Calculated properties

When the formation of IrF$_{5}$* and CH$_{3}$CH(CH$_{2}$)CH$_{3}$* from Ir(CH$_{3}$CH(CH$_{2}$)CH$_{3}$)F$_{5}$* on IrAl(110) terminated by both Al and Ir atoms is calculated with rev-vdW-DF2 (remark: this method puts whole depositions too far uphill; a bond is so stretched that an adsorbate may be little more than its pieces), the reaction energy with each species adsorbed separately is -0.40 eV. We ran r2SCAN+rVV10//rev-vdW-DF2 on Mo(C$_{6}$H$_{6}$)$_{2}$ on C$_{6}$H$_{6}$/Mo(110) at a precoverage of 1.7 C$_{6}$H$_{6}$/nm² (cell cross-section 1.75 nm^2) (remark: the same calculation in rev-vdW-DF2 missed its lab check on clean surfaces) and found that its adsorption energy (negative values indicate binding) is -1.77 eV and its ΔΔE_ads vs. clean surface (positive = weaker binding) is 0.50 eV. When B1-phase AlN with Ca occupying 33.3% and Ta occupying 16.7% of cation sites (stress-free, Al$_{24}$Ca$_{16}$Ta$_{8}$N$_{48}$ SQS supercell, one configuration) is calculated with PBEsol (remark: the same calculation in HSE06 missed its lab check), the computed band-gap energy (counting any defect levels) is 1.4 eV. When the gas-phase reaction AlH2(MeCp) → AlH3 + cyclo[C(CH2)CHCHCHCH] is calculated with r2SCAN-D4//PBE0-D3(BJ) (remark: the same calculation in ωB97M-V missed its lab check on main-group barriers; the saddle lies below the separated products; a bond opens before this saddle, over an unknown barrier), the transition-state enthalpy relative to reactants at 298 K, one step is 176.8 kJ mol⁻¹. When gaseous IrF3 (10 Pa in 100 Pa of N2) is calculated with unimolecular rate theory on ωB97M(2)//PBE0-D3(BJ) (remark: the same calculation in ωB97M-V missed its lab check on main-group rates), the lg(k$_{upper}$ / s⁻¹) at 100 °C, one-step unimolecular decomposition, sum over channels is -28.7, the lg(k$_{upper}$ / s⁻¹) at 200 °C, one-step unimolecular decomposition, sum over channels is -20.1, the lg(k$_{upper}$ / s⁻¹) at 300 °C, one-step unimolecular decomposition, sum over channels is -14.6 and the lg(k$_{upper}$ / s⁻¹) at 400 °C, one-step unimolecular decomposition, sum over channels is -10.8. We ran HSE06-D3(BJ)//r2SCAN+rVV10 on the reaction O-H* + Zr(NMe2)4 → O-Zr(NMe2)3* + HNMe2 (Zr(NMe2)4 = tetrakis(dimethylamido)zirconium) at a full inhibitor layer of acetic acid (bound by AcOH + OH* → C2H3O2* + H2O; 3.4 per nm²), less one molecule per cell, on a-SiO$_{2}$ with a surface OH coverage of 4.1 per nm² (simulation cell cross-section 1.45 nm²) (remark: not checked against measurements; from a constrained structure, not a true saddle; one patch of a glass that a learned potential made; the slab has a lower form) and found that its transition-state energy relative to the separated reactants is -0.86 eV and its activation energy from the adsorbed state is 0.05 eV. We ran PBE0-D3(BJ)//ωB97X-D3(BJ) on the gas-phase ion-pair formation e⁻ + Ga(C5Me5)Me → GaMe⁺ + C5Me5⁻ + e⁻ (remark: not checked against measurements) and found that its thermochemical onset at 0 K is 7.62 eV. We ran harmonic transition-state theory on rev-vdW-DF2 on the reaction HBr* → Br* + H* on Si-terminated ZrSi2(021) (axes c < a < b) (remark: this method missed its lab check on barriers; the saddle is mainly another motion than the bond's breaking) and found that its log10 of the forward rate constant in s⁻¹ at 200 °C is 12.2, its log10 of the forward rate constant in s⁻¹ at 300 °C is 12.4, its log10 of the forward rate constant in s⁻¹ at 400 °C is 12.6, its log₁₀(k_−1/s⁻¹), reverse step, per site with θ = 1 for each reacting adsorbate, T = 300 °C is -4.6 and its log10 of the reaction probability per incident gas molecule at 300 °C is -0.2.